First-principles data

Au2CdLiNi4 [Pmmm] (in the LiPt4Au2Cd lattice) was studied in DFT (LDA), where its ⟨d_NN⟩ equals 2.684 Å and its mean Ni-site bond distance (CN = 12) equals 2.790 Å.